formula, symmetry, theory, remark, highest Γ-point phonon frequency [1/cm]
PtSn4S8Se2, "Cm, #8", PET-MAD-S 1.6+D3(BJ) (machine-learned potential), without LO-TO splitting, 332
Al5Ni2Co2Ir, "P4mm, #99", PET-OMat-S (machine-learned potential), without LO-TO splitting, 410
Ni3PdCo, "Cm, #8", PET-OMat-S (machine-learned potential), without LO-TO splitting, 256
AuFeLa3, "C2/m, #12", MACE-MPA-0 (machine-learned potential), without LO-TO splitting, 160
AlCo2Ti, "Imm2, #44", PET-OMat-S (machine-learned potential), without LO-TO splitting, 382
AlCoHf, "P-62m, #189", DFT (PBEsol), without LO-TO splitting, 353
AlAu4Mg2Sr, "R-3m, #166", DFT (PBEsol), without LO-TO splitting, 265
CuPd2Fe, "P4/mmm, #123", DFT (PBEsol), without LO-TO splitting, 256
TaMoS3Te, P2/m, rVV10, without LO-TO splitting, 383
TcKRb2O4, "I-4, #82", DFT (PBEsol), without LO-TO splitting, 788
MoTaSi2C4, "P3m1, #156", DFT (PBEsol), without LO-TO splitting, 812
InCuAu3, "P21/c, #14", PET-MAD-S 1.6 (machine-learned potential), without LO-TO splitting, 174
SnAuCa4N2, "Amm2, #38", PET-MAD-S 1.6 (machine-learned potential), without LO-TO splitting, 469
CrTa2, "I4/mmm, #139", MACE-MPA-0 (machine-learned potential), without LO-TO splitting, 232
RuTaSi, "Pnma, #62", DFT (PBEsol), without LO-TO splitting, 428
AlW2, "P-3m1, #164", DFT (PBEsol), without LO-TO splitting, 308
Hf2ZrIrAu2Al3, Amm2, DFT (PBEsol), without LO-TO splitting, 369
AuHfN, "Pmmn, #59", PET-OMat-S (machine-learned potential), doubtful; without LO-TO splitting, 649
InV2, "I4/mmm, #139", PET-OMAD-S (machine-learned potential), without LO-TO splitting, 277
ordered In0.5Ga0.5S0.75Se0.25, "Cm, #8", PET-MAD-S 1.6+D3(BJ) (machine-learned potential), without LO-TO splitting, 339
NiRuGeSi, "P21, #4", SevenNet-0 (machine-learned potential), without LO-TO splitting, 384
Ni2ZrMg, "Amm2, #38", DFT (PBEsol), without LO-TO splitting, 293
CrIr2Zn, P4/mmm, PET-OMat-S (machine-learned potential), without LO-TO splitting, 277
AlAuNb, "I4mm, #107", PET-MAD-S 1.6 (machine-learned potential), without LO-TO splitting, 300